BaCaPb in Pnma, orthorhombic by HSE06 => theoretical energy band gap 0.60 eV
Ti3ZnB4 in Pmmm, orthorhombic by r²SCAN => rigidity modulus 184 GPa, E 423 GPa
NdMo6Te8 in R-3, compare: mixture by BEEF-vdW => formation energy calculated with the BEEF-vdW functional -0.352 eV per atom, standard deviation σ_BEEF of the formation energy E_f 0.098 eV per atom, uncertainty in the energy above the competing-phase mixture 21 meV per atom, fraction of the ensemble in which it is lower in energy than the mixture of competing phases 0.00 %
Sc3InS6 in R3, rhombohedral by AMSET without the carriers' screening of phonons (r²SCAN's bands fitted to HSE06's, with spin-orbit coupling) => Fröhlich scattering fraction for electrons in the impurity-free crystal at 600 K 99 %, n-type power factor anisotropy at 600 K (AMSET, best-axis peak over worst-axis value at the same doping) 2.7, maximum n-type power factor along the best axis at 600 K (AMSET) 11.6 μW/(cm K²), electrical conductivity at an electron concentration of 10¹⁹ cm⁻³ and 600 K (AMSET) 9 S/cm, electron drift mobility μ computed using AMSET at a carrier density of 10¹⁹ cm⁻³ and 600 K 6 cm² V⁻¹ s⁻¹
RaTi5O11 in P21/c, monoclinic by r²SCANh => net magnetic moment μ 0.00 μB per atom
Hf3GeO8 in P-43m, cubic by Boltzmann equation in r²SCAN => coherence fraction κC/(κP + κC) at room temperature from r2SCAN BTE calculations 5.81 %, anisotropy factor κ_lat(max)/κ_lat(min) at room temperature from the BTE with the r2SCAN meta-GGA 1.00, minimum over directions of the r2SCAN lattice thermal conductivity (LTC) at room temperature 6.83 W m-1 K-1, r2SCAN BTE mode-averaged phonon linewidth normalized by frequency at room temperature 2.16 %, r2SCAN BTE lattice thermal conductivity at room temperature, averaged over x, y and z 6.83 W m-1 K-1
Ag2ZnIn2S5 in C2221, orthorhombic by r²SCAN+rVV10 => net magnetic moment μ 0.00 μB per atom
CrSiSe3 in R-3, rhombohedral by Boltzmann equation in r²SCAN+rVV10 (remark: without scattering by spins) => lattice thermal conductivity anisotropy κ_max/κ_min at room temperature (dispersion-corrected r2SCAN) 11.8, lowest directional κL at room temperature (r2SCAN, phonon BTE) 2.15 W m-1 K-1, r2SCAN BTE lattice thermal conductivity at room temperature, averaged over x, y and z 17.68 W m-1 K-1
CaSn2O4 in Imma, orthorhombic by r²SCAN => average volume per atom 15.4 Å3/atom
Sr2Pb3O8 in P63mc, hexagonal by r²SCAN => mass density 6.96 g/cm³, energy relative to competing phases 74 meV per atom, cohesive energy per atom 4.32 eV per atom
CaGe in Cmcm by r²SCAN => average volume per atom 24.6 Å3/atom
Mg2In3CrS8 in R-3m, rhombohedral by HSE06, on the structure from r²SCAN, of the electrons alone, at long wavelengths => birefringence magnitude 0.074, refraction index 2.399